When the reaction AlMe3 → AlMe2* + Me* (AlMe3 = trimethylaluminium) at a full inhibitor layer of acetic acid (bound by AcOH → C2H3O2* + ½ H2; 6.7 per nm²), less one molecule per cell, on clean (111) facet of Cu (at a gas pressure of 10 Pa, in a 1.48 nm² simulation cell) is calculated with transition-state theory on optB88-vdW//r2SCAN+rVV10 (remark: not checked against measurements; from a constrained structure, not a true saddle; the inhibitors move aside, over an unknown barrier; the true top may be higher; with estimated vibrations), the Arrhenius activation energy of the reaction from the adsorbed state (250 °C) is 0.88 eV, the log10 of the rate constant of the reaction from the adsorbed state in s⁻¹ (250 °C) is 4.6, the log10 of the reverse rate constant in s⁻¹ (250 °C) is -4.2 and the log10 of the reaction probability per collision (250 °C) is -3.1.

When the reaction Hf(NMe2)4 → Hf(NMe2)3* + NMe2* (Hf(NMe2)4 = tetrakis(dimethylamido)hafnium) at a full inhibitor layer of butyl(dimethylamino)dimethylsilane (bound by SiMe2(nBu)(NMe2) → SiC8H20N* + ½ H2; 2.0 per nm²), less one molecule per cell, on clean (110) facet of W (at a gas pressure of 10 Pa, in a 1.48 nm² simulation cell) is calculated with transition-state theory on r2SCAN+rVV10 (remark: not checked against measurements; from a constrained structure, not a true saddle; the top may be a constrained point on the way into the layer; with estimated vibrations), the Arrhenius activation energy of the reaction from the adsorbed state (250 °C) is 0.20 eV, the log10 of the prefactor of the reaction from the adsorbed state in s⁻¹ (250 °C) is 8.9, the log10 of the rate constant of the reaction from the adsorbed state in s⁻¹ (250 °C) is 7.0, the log10 of the reverse rate constant in s⁻¹ (250 °C) is 1.9 and the log10 of the forward rate per site in s⁻¹, ignoring the reverse reaction (250 °C) is -0.8.